First-principles data

compound & symmetry & case & theory & remark & result \\
\hline
KNaSO$_{4}$ & P$\bar{3}$m1 & valence-band holes & HSE06 with spin–orbit coupling & The holes are so heavy that they may hop rather than move in bands, which the calculation assumes & 300 K Seebeck coefficient when doped to 1e+18 carriers per cubic centimeter 810 uV/K; 300 K Seebeck coefficient when doped to 1e+19 carriers per cubic centimeter 612 uV/K; 300 K Seebeck coefficient when doped to 1e+20 carriers per cubic centimeter 414 uV/K; 300 K Seebeck coefficient when doped to 1e+21 carriers per cubic centimeter 215 uV/K \\
HfIrGe & Pnma & Ir 4f XPS peak, reference: iridium, in space group 225 & r2SCAN & - & XPS binding energy referenced to E$_{F}$ 60.36 eV; core-level binding energy shift -0.44 eV; initial-state component of the XPS chemical shift -0.64 eV; screening contribution to ΔE$_{B}$ 0.20 eV \\